Computed values

Cu₁₅InAl₁₆Te₁₆S₁₆ (space group P1), spin polarisation off by B3LYP => ρ 4.33 g cm⁻³
TiWSbAs₃ (space group C2/m) by DFT (r2SCAN) => ρ 8.57 g cm⁻³, formation energy with respect to competing phases 106 meV per atom, E_coh 4.26 eV/atom, Fermi-level density of states 0.08 per eV per atom
scheelite-type SrMoO₄ (space group I4₁/a) by r²SCAN+U => ρ 4.69 g cm⁻³, formation energy with respect to competing phases -251 meV per atom; vs experiment: density 4.701 g/cm³ (tetragonal, 298 K)
CuMo2O6 (space group Amm2) by r²SCAN+U => ρ 5.09 g cm⁻³, formation energy with respect to competing phases 89 meV per atom, Fermi-level density of states 0.11 per eV per atom
Os12P24H (space group Pm), no spin by DFT (r2SCAN) => ρ 9.38 g cm⁻³, E_coh 5.44 eV/atom, Fermi-level density of states 0.128 per eV per atom
Sr₃MgOs₂Si₃ (space group P4/nmm) by DFT-PBEsol => ρ 6.01 g cm⁻³, formation energy with respect to competing phases 17 meV per atom, Fermi-level density of states 0.26 per eV per atom
WPt₃ (space group P2/m) by DFT (r2SCAN) => ρ 20.79 g cm⁻³, formation energy with respect to competing phases 114 meV per atom, E_coh 6.42 eV/atom, Fermi-level density of states 0.73 per eV per atom
epsilon-Cu₃Sb by DFT-PBEsol => ρ 9.06 g cm⁻³, formation energy with respect to competing phases 71 meV per atom, Fermi-level density of states 0.28 per eV per atom
Zr₆As₅N₂H₂ (space group R3̄m) by r²SCAN+D4 => ρ 6.27 g cm⁻³, formation energy with respect to competing phases 235 meV per atom, Fermi-level density of states 0.27 per eV per atom
RbNa7(C2O4)4 (space group P1) by r²SCAN+rVV10 => ρ 2.60 g cm⁻³, E_coh 5.29 eV/atom
Sc₄P₃ (space group R3̄m) by DFT (r2SCAN) => ρ 3.19 g cm⁻³, formation energy with respect to competing phases 72 meV per atom, E_coh 5.18 eV/atom, Fermi-level density of states 0.31 per eV per atom
PdPtInPb (space group Cmcm) by DFT (r2SCAN) => ρ 13.17 g cm⁻³, formation energy with respect to competing phases 56 meV per atom, E_coh 4.15 eV/atom, Fermi-level density of states 0.39 per eV per atom